Compound & Space group & Case & Method & Remark & Result \\
\hline
Si(100)-2×1 fully covered by H–Si–Si–NH2 dimers with the same orientation along the row & - & reaction N-H* + SiMe3(NMe2) → N-SiMe3* + HNMe2 (SiMe3(NMe2) = (dimethylamino)trimethylsilane), lateral cell area: 1.18 nm² & rev-vdW-DF2//r2SCAN+rVV10 & not checked against measurements & ΔE, separated reactants → adsorbed products -0.70 eV; ΔEr for non-interacting reactants going to non-interacting products -0.31 eV; ΔE_des (gaseous product) 0.39 eV \\
amorphous In-Ga-Zn oxide (In:Ga:Zn = 5:1:3) & - & Zn atom (bonded to 4 O at 1.97 to 2.01 Å), defect-free, quenched sample 2 & r2SCAN with semicore states & such values missed their lab check; a learned potential made the glass & C_Q(⁶⁷Zn) 21.0 MHz \\
TiSi & Pnma, no. 62 & V_Ti–B complex, B adjacent to 3 Si and 6 Ti, with off-site displacement of host Si & r2SCAN meta-GGA & - & Bader charge on B -1.80 e; V_Bader(B) 13.4 Å³ \\
cyclo[CCHCHCHCHCH](ads) → cyclo[CCCHCHCHCH](ads) + H(ads) over Al-terminated Al3Ti (110) & - & - & RPBE//rev-vdW-DF2 & - & ETS − EIS, with the adsorbed reactant as initial state 1.17 eV \\
oxygen vacancy near the a-Al2O3/a-InGaZnO4 interface & - & a-InGaZnO4 side, 2.4 Å from interface 1, local coordination 2 Ga + 1 Zn, Fermi level at the valence band maximum of a-InGaZnO4, O2 molecule reference & r2SCAN meta-GGA & one site in one model; a nearby site is lower; a lower state of another sort isn't counted; not converged with the cell's size; a lower structure may be missing; not checked against measurements & E_form(q = +2) 0.57 eV \\
zinc-blende SiC & - & Pd substituting for C & r2SCAN meta-GGA & - & net atomic charge of Pd from Bader analysis, defect charge state +2 -1.42 e; net atomic charge of Pd from Bader analysis, defect charge state +1 -1.39 e; net atomic charge of Pd from Bader analysis, defect charge state 0 -1.38 e \\
In-Ga-Zn oxide (amorphous, 5:1:6 metal atomic ratio) & - & Zn atom (bonded to 4 O at 1.95 to 2.00 Å), quenched, defect-free, sample ID 4 & r2SCAN meta-GGA & such values missed their lab check; a learned potential made the glass & C_Q(⁶⁷Zn) 21.2 MHz; asymmetry parameter η of the electric field gradient tensor 0.69 \\
In-Ga-Zn oxide (amorphous, 1:4:1 metal atomic ratio) & - & O atom (bonded to 2 Ga and 1 Zn; 3.18 Å from the defect) at an O vacancy (charge 0; the missing O was bonded to 3 Ga; nearest metals Ga at 1.6 Å, Ga at 1.7 Å, Ga at 2.4 Å, Ga at 2.8 Å and Ga at 3.2 Å) & r2SCAN meta-GGA & such values missed their lab check; a learned potential made the glass & ¹⁷O quadrupolar coupling constant C_Q 4.79 MHz; asymmetry parameter η of the electric field gradient tensor 0.51 \\
Si0.5Ge0.5(100) surface with OH on the Si atom and H on the Ge atom of every dimer, on alternating sides of the dimer row & - & etch step (*Ge)(*GeH)(*Si)Si(OH) + HCl(g) → (*Ge)(*GeH)SiCl(OH) + *SiH (HCl breaking the Si-Si back bond), scission of the 2.36 Å bond at the Si center initially coordinated by one O (1.66 Å), one Si (2.36 Å) and two Ge (2.40, 2.47 Å), 1.22 nm² cell & r2SCAN+rVV10 & one random arrangement of the alloy & product Si-Cl bond length (new bond) 2.07 Å; product Si-H bond length (new bond) 1.49 Å \\
N at the coincidence interface of Cu(111) with bcc Ta(110) & - & one solute atom per 0.78 nm², matched at 14:10 surface cells, rotated by 10.2°, Ta strained by 3.1% and -2.7% & r2SCAN meta-GGA & not checked against measurements; an idealized interface, with no sites tried inside the Ta & segregation energy at the most stable site, relative to an interstitial site in bulk Cu (negative = favorable segregation) -4.50 eV \\
AlMe3 adsorbed on amorphous InGaZnO4 with 6.9 OH per nm² & - & coverage 0.86 per nm², reacted: split into AlC2H6 (on O) and CH3 (on Ga), 1 Al-C bond opened & HSE06-D3//r2SCAN+rVV10 & not checked against measurements; one small patch, and a learned potential made the glass; counts from the monomer, though the vapour can be largely dimers; the surface is metastable, as it has a lower form; other products may be lower & reactive adsorption energy from the gas (negative if exothermic) -2.88 eV \\
bare Ru(0001) & - & reaction MoCl5 → MoCl4* + Cl* at a full inhibitor layer of 3-hexyne (bound by hexyne → C6H9* + ½ H2; 3.2 per nm²), less one molecule per cell,, 1.57 nm² cell & r2SCAN+rVV10 & an unconfirmed saddle & reacting Mo–Cl bond distance at the saddle point 3.27 Å; reacting Cl–Ru bond distance at the saddle point 2.36 Å \\
O-transfer step from adsorbed MoOF3 to the Mo(110) surface, MoOF3* → MoF3* + O* & - & - & harmonic transition-state theory on RPBE//rev-vdW-DF2 & the saddle has no imaginary mode on a rigid slab; an earlier saddle may be higher & log10 kf(200 °C) in s⁻¹ 8.1; log10 kf(300 °C) in s⁻¹ 8.9; log10 kf(400 °C) in s⁻¹ 9.5; log10(k_rev/s⁻¹) at 300 °C, per site at unit coverages 5.7 \\
Pt(CH3)2(CO)2 + AlCl3 → Pt(CH3)Cl(CO)2 + Al(CH3)Cl2 TS (ligand exchange, gas phase) & - & reaction path with spin multiplicity 1 & ωB97X-D3(BJ) & - & length of the Pt-C bond being cleaved 2.55 Å; breaking-bond Pt-C MBO 0.22; length of the Al-Cl bond being cleaved 2.22 Å; breaking-bond Al-Cl MBO 0.75; length of the developing platinum–chlorine bond 2.51 Å; Mayer bond index for the forming Pt-Cl bond 0.37 \\
monoclinic ZrO2 & P21/c, no. 14 & N interstitial, charge +2, spin 1/2, about C1 symmetry, nucleus: Zr with 7 O at 2.04 to 2.46 Å, 3.3 Å from the atom with the most spin & DD-PBE0 on HSE06 geometries & - & quadrupolar coupling constant of ⁹¹Zr -40.8 MHz; local spin population from Voronoi analysis 0.008 electrons \\
HfO2 (polar orthorhombic, No. 29) doped with Sc on 12.5% of cation sites and F on 6.25% of anion sites & - & zero stress, one Hf28Sc4O60F4 SQS supercell, coherent switching, oxygen moving across the cation planes, Pbcm pathway & DFT (PBEsol) & not checked against measurements & transition-state energy for polarization switching, relative to the initial polar state 145.7 meV per formula unit; energy of the switched state referenced to the as-built state, dopants staying on the same sites -0.1 meV per formula unit; switched charge density along c divided by two (Ps) 64.0 μC/cm2 \\